Compound  Symmetry  Theory  Remark  top zone-centre optical mode [cm^-1]
In4GaN5  I-4  DFT (PBEsol)  without LO-TO splitting  599